First-principles data

GGA-PBE predicts that YVGe₃ [P6₃/mmc] has a smallest principal plasma frequency of 2.44 eV, a max. eigenvalue of the ω_p tensor of 2.80 eV, a Fermi velocity (RMS average) of 3.63 10⁵ m/s, a ρλ figure of merit of 29.3 10⁻¹⁶ Ω m², a best-axis resistivity scaling figure of merit ρ_0 × λ of 24.4 10⁻¹⁶ Ω m² and a ρλ along the worst axis of 32.6 10⁻¹⁶ Ω m².
GGA-PBEsol gives LuRuIr₂B₄ [P2₁/m] a smallest principal plasma frequency of 1.29 eV, a max. eigenvalue of the ω_p tensor of 2.93 eV, a Fermi velocity (RMS average) of 2.90 10⁵ m/s, a ρλ figure of merit of 37.4 10⁻¹⁶ Ω m², a best-axis resistivity scaling figure of merit ρ_0 × λ of 18.2 10⁻¹⁶ Ω m² and a ρλ along the worst axis of 93.9 10⁻¹⁶ Ω m².
r²SCAN gives ordered Li₂Ge₀.₅Si₀.₅ [Amm2] a smallest principal plasma frequency of 2.08 eV, a max. eigenvalue of the ω_p tensor of 7.60 eV, a Fermi velocity (RMS average) of 8.59 10⁵ m/s, a ρλ figure of merit of 18.6 10⁻¹⁶ Ω m², a best-axis resistivity scaling figure of merit ρ_0 × λ of 8.9 10⁻¹⁶ Ω m² and a ρλ along the worst axis of 63.4 10⁻¹⁶ Ω m².
r²SCAN gives LiSc₃C₄ [Immm] a smallest principal plasma frequency of 2.67 eV, a max. eigenvalue of the ω_p tensor of 4.21 eV, a Fermi velocity (RMS average) of 3.33 10⁵ m/s, a ρλ figure of merit of 16.2 10⁻¹⁶ Ω m², a best-axis resistivity scaling figure of merit ρ_0 × λ of 11.6 10⁻¹⁶ Ω m² and a ρλ along the worst axis of 21.8 10⁻¹⁶ Ω m².
r²SCAN predicts that V7Pt [Pm-3] has a smallest principal plasma frequency of 3.80 eV, a max. eigenvalue of the ω_p tensor of 3.80 eV, a Fermi velocity (RMS average) of 2.53 10⁵ m/s, a ρλ figure of merit of 9.3 10⁻¹⁶ Ω m², a best-axis resistivity scaling figure of merit ρ_0 × λ of 9.3 10⁻¹⁶ Ω m² and a ρλ along the worst axis of 9.3 10⁻¹⁶ Ω m².
r²SCAN predicts that LaB₅C [P4mm] has a smallest principal plasma frequency of 5.83 eV, a max. eigenvalue of the ω_p tensor of 6.52 eV, a Fermi velocity (RMS average) of 8.53 10⁵ m/s, a ρλ figure of merit of 10.9 10⁻¹⁶ Ω m², a best-axis resistivity scaling figure of merit ρ_0 × λ of 10.4 10⁻¹⁶ Ω m² and a ρλ along the worst axis of 12.1 10⁻¹⁶ Ω m².
r²SCAN gives FeSi-type cobalt monosilicide a smallest principal plasma frequency of 0.88 eV, a max. eigenvalue of the ω_p tensor of 0.88 eV, a Fermi velocity (RMS average) of 1.49 10⁵ m/s, a ρλ figure of merit of 114.2 10⁻¹⁶ Ω m², a best-axis resistivity scaling figure of merit ρ_0 × λ of 114.2 10⁻¹⁶ Ω m² and a ρλ along the worst axis of 114.2 10⁻¹⁶ Ω m².
r²SCAN+rVV10 predicts that YCu₂Si₂ [I4/mmm] has a smallest principal plasma frequency of 5.03 eV, a max. eigenvalue of the ω_p tensor of 5.08 eV, a Fermi velocity (RMS average) of 8.03 10⁵ m/s, a ρλ figure of merit of 15.9 10⁻¹⁶ Ω m², a best-axis resistivity scaling figure of merit ρ_0 × λ of 14.1 10⁻¹⁶ Ω m² and a ρλ along the worst axis of 16.9 10⁻¹⁶ Ω m².
GGA-PBE gives ZrReSi [P-62m] a smallest principal plasma frequency of 1.68 eV, a max. eigenvalue of the ω_p tensor of 2.88 eV, a Fermi velocity (RMS average) of 3.37 10⁵ m/s, a ρλ figure of merit of 37.9 10⁻¹⁶ Ω m², a best-axis resistivity scaling figure of merit ρ_0 × λ of 20.9 10⁻¹⁶ Ω m² and a ρλ along the worst axis of 64.0 10⁻¹⁶ Ω m².
r²SCAN gives Li₅Pd₄ [P-3m1] a smallest principal plasma frequency of 4.68 eV, a max. eigenvalue of the ω_p tensor of 5.98 eV, a Fermi velocity (RMS average) of 7.21 10⁵ m/s, a ρλ figure of merit of 14.0 10⁻¹⁶ Ω m², a best-axis resistivity scaling figure of merit ρ_0 × λ of 10.4 10⁻¹⁶ Ω m² and a ρλ along the worst axis of 17.0 10⁻¹⁶ Ω m².
GGA-PBEsol predicts that ZrB12 [Fm-3m] has a smallest principal plasma frequency of 6.57 eV, a max. eigenvalue of the ω_p tensor of 6.57 eV, a Fermi velocity (RMS average) of 11.38 10⁵ m/s, a ρλ figure of merit of 13.0 10⁻¹⁶ Ω m², a best-axis resistivity scaling figure of merit ρ_0 × λ of 13.0 10⁻¹⁶ Ω m² and a ρλ along the worst axis of 13.0 10⁻¹⁶ Ω m².
r²SCAN predicts that Th2Cu [I4/mcm] has a smallest principal plasma frequency of 3.79 eV, a max. eigenvalue of the ω_p tensor of 4.96 eV, a Fermi velocity (RMS average) of 3.95 10⁵ m/s, a ρλ figure of merit of 12.0 10⁻¹⁶ Ω m², a best-axis resistivity scaling figure of merit ρ_0 × λ of 9.4 10⁻¹⁶ Ω m² and a ρλ along the worst axis of 13.8 10⁻¹⁶ Ω m².
GGA-PBEsol gives BaAg₂CuTe₃ [C2/m] a smallest principal plasma frequency of 0.70 eV, a max. eigenvalue of the ω_p tensor of 4.08 eV, a Fermi velocity (RMS average) of 10.67 10⁵ m/s, a ρλ figure of merit of 51.0 10⁻¹⁶ Ω m², a best-axis resistivity scaling figure of merit ρ_0 × λ of 34.7 10⁻¹⁶ Ω m² and a ρλ along the worst axis of 443.7 10⁻¹⁶ Ω m².
GGA-PBEsol gives MoNiP2 [P63/mmc] a smallest principal plasma frequency of 3.54 eV, a max. eigenvalue of the ω_p tensor of 3.68 eV, a Fermi velocity (RMS average) of 4.86 10⁵ m/s, a ρλ figure of merit of 19.1 10⁻¹⁶ Ω m², a best-axis resistivity scaling figure of merit ρ_0 × λ of 18.8 10⁻¹⁶ Ω m² and a ρλ along the worst axis of 19.2 10⁻¹⁶ Ω m².
r²SCAN+rVV10 gives AcCuSb₂ [P4/nmm] a smallest principal plasma frequency of 1.24 eV, a max. eigenvalue of the ω_p tensor of 5.95 eV, a Fermi velocity (RMS average) of 8.11 10⁵ m/s, a ρλ figure of merit of 22.0 10⁻¹⁶ Ω m², a best-axis resistivity scaling figure of merit ρ_0 × λ of 15.7 10⁻¹⁶ Ω m² and a ρλ along the worst axis of 109.6 10⁻¹⁶ Ω m².
r²SCAN predicts that Ac₃Ir [P-3m1] has a smallest principal plasma frequency of 2.66 eV, a max. eigenvalue of the ω_p tensor of 2.67 eV, a Fermi velocity (RMS average) of 3.50 10⁵ m/s, a ρλ figure of merit of 26.3 10⁻¹⁶ Ω m², a best-axis resistivity scaling figure of merit ρ_0 × λ of 24.7 10⁻¹⁶ Ω m² and a ρλ along the worst axis of 27.1 10⁻¹⁶ Ω m².
r²SCAN gives hcp MoH a smallest principal plasma frequency of 3.84 eV, a max. eigenvalue of the ω_p tensor of 6.80 eV, a Fermi velocity (RMS average) of 4.65 10⁵ m/s, a ρλ figure of merit of 9.7 10⁻¹⁶ Ω m², a best-axis resistivity scaling figure of merit ρ_0 × λ of 5.7 10⁻¹⁶ Ω m² and a ρλ along the worst axis of 14.8 10⁻¹⁶ Ω m².
r²SCAN+rVV10 gives Li3Ba2BiTe3 [Pmm2] a smallest principal plasma frequency of 0.16 eV, a max. eigenvalue of the ω_p tensor of 4.74 eV, a Fermi velocity (RMS average) of 11.94 10⁵ m/s, a ρλ figure of merit of 39.6 10⁻¹⁶ Ω m², a best-axis resistivity scaling figure of merit ρ_0 × λ of 26.2 10⁻¹⁶ Ω m² and a transport spin polarisation P_t (negative for minority spin) of 0.0 %.
GGA-PBE predicts that ZrFeSi [Pnma] has a smallest principal plasma frequency of 1.97 eV, a max. eigenvalue of the ω_p tensor of 2.22 eV, a Fermi velocity (RMS average) of 2.42 10⁵ m/s, a ρλ figure of merit of 27.8 10⁻¹⁶ Ω m², a best-axis resistivity scaling figure of merit ρ_0 × λ of 25.6 10⁻¹⁶ Ω m² and a ρλ along the worst axis of 30.9 10⁻¹⁶ Ω m².
r²SCAN predicts that SrNi2Ge [P63/mmc] has a smallest principal plasma frequency of 1.66 eV, a max. eigenvalue of the ω_p tensor of 6.37 eV, a Fermi velocity (RMS average) of 6.09 10⁵ m/s, a ρλ figure of merit of 11.0 10⁻¹⁶ Ω m², a best-axis resistivity scaling figure of merit ρ_0 × λ of 7.7 10⁻¹⁶ Ω m² and a ρλ along the worst axis of 88.1 10⁻¹⁶ Ω m².
GGA-PBE predicts that LiCaCu₄ [P-6m2] has a smallest principal plasma frequency of 5.20 eV, a max. eigenvalue of the ω_p tensor of 5.60 eV, a Fermi velocity (RMS average) of 6.09 10⁵ m/s, a ρλ figure of merit of 11.4 10⁻¹⁶ Ω m², a best-axis resistivity scaling figure of merit ρ_0 × λ of 10.7 10⁻¹⁶ Ω m² and a ρλ along the worst axis of 11.8 10⁻¹⁶ Ω m².
GGA-PBE predicts that Ir2BeGa [Fm-3m] has a smallest principal plasma frequency of 7.33 eV, a max. eigenvalue of the ω_p tensor of 7.33 eV, a Fermi velocity (RMS average) of 11.29 10⁵ m/s, a ρλ figure of merit of 10.4 10⁻¹⁶ Ω m², a best-axis resistivity scaling figure of merit ρ_0 × λ of 10.4 10⁻¹⁶ Ω m² and a ρλ along the worst axis of 10.4 10⁻¹⁶ Ω m².
GGA-PBE predicts that D03 Fe₃Ge has a smallest principal plasma frequency of 4.43 eV, a max. eigenvalue of the ω_p tensor of 4.43 eV, a Fermi velocity (RMS average) of 3.08 10⁵ m/s, a ρλ figure of merit of 8.7 10⁻¹⁶ Ω m², a best-axis resistivity scaling figure of merit ρ_0 × λ of 8.7 10⁻¹⁶ Ω m² and a ρλ along the worst axis of 8.7 10⁻¹⁶ Ω m².
r²SCAN predicts that SnTaS₂ [P6₃/mmc] has a smallest principal plasma frequency of 2.54 eV, a max. eigenvalue of the ω_p tensor of 5.00 eV, a Fermi velocity (RMS average) of 8.27 10⁵ m/s, a ρλ figure of merit of 25.3 10⁻¹⁶ Ω m², a best-axis resistivity scaling figure of merit ρ_0 × λ of 19.3 10⁻¹⁶ Ω m² and a ρλ along the worst axis of 65.4 10⁻¹⁶ Ω m².